First-principles data

Calculations on rhombohedral TiNb12Se25 (space group R3m) with r2SCAN+rVV10 yield a volume of 22.0 Å³/atom.
Calculations on hexagonal MoRe3C2 (space group P-6m2) with DFT (r2SCAN) yield a volume of 11.7 Å³/atom.
With r2SCAN+rVV10, we obtain for orthorhombic Rb3AlP2 (space group Ibam) a volume of 31.3 Å³/atom.
With DFT (r2SCAN), we obtain for orthorhombic LaLuTeO6 (space group P2_12_12_1) a volume of 14.0 Å³/atom.
With r2SCAN+rVV10, we obtain for orthorhombic Cd14SnSe16 (space group Cmm2) a volume of 28.5 Å³/atom.
With r2SCAN+rVV10, we obtain for triclinic GdIn13TeSe20 (space group P1) a volume of 27.1 Å³/atom.
Calculations on tetragonal Zr2TaN3 (space group I4/mmm) with DFT (r2SCAN) yield a volume of 11.5 Å³/atom.
Calculations on orthorhombic Hf2Ni8ZnP (space group Pmmm) with DFT (PBEsol) yield a volume of 12.4 Å³/atom.